Calculations on ZrTiMo2Si4 (space group Pmm2) with LDA yield a density of states within about 0.2 eV of the Fermi level of 0.614 states/eV per atom.

Calculations on CoBi<sub>2</sub>Te<sub>4</sub> (space group R-3m) with rev-vdW-DF2 yield a density of states within about 0.2 eV of the Fermi level of 0.475 states/eV per atom, a spin polarisation near the Fermi level of 44.59 % and a largest spin moment on one atom of 0.789 μB.

With LDA, we obtain for ZrTiGe2 (space group Amm2) (+2% biaxial strain in the (001) plane, other dimensions held) a density of states within about 0.2 eV of the Fermi level of 0.459 states/eV per atom, an energy relative to the unstrained cell of 13.05 meV/atom and a mean in-plane stress, positive in tension of 6.484 GPa.

With r2SCAN, we obtain for Zr<sub>2</sub>Si (space group I4/mcm) (+4.5% (001) biaxial strain) a density of states within about 0.2 eV of the Fermi level of 0.387 states/eV per atom.